Crystal	Symmetry	Method	Result
Fe2(TeO3)3	P63/m	r²SCAN+U	calculated direct gap Eg^dir 2.91 eV
Ba2TaO3N	Immm	r2SCAN meta-GGA	D_calc 7.57 g/cm³; E_hull (compound itself excluded from the hull) 42 meV atom⁻¹; E_coh 6.33 eV atom⁻¹
MgSb2Br2	R-3m	HSE06 hybrid DFT	calculated direct gap Eg^dir 2.01 eV
Be2(BO3)(HF2)	C2	an optimally tuned hybrid	calculated electronic band gap 11.06 eV